Cu2HgO4 (space group Pbcm) by r2SCAN -> lowest formation energy of an AB + BA antisite defect pair 1.53 eV
FeNi11Ga2Al2 (space group P4/mmm) by r2SCAN -> G-modulus 92 GPa, tensile modulus 240 GPa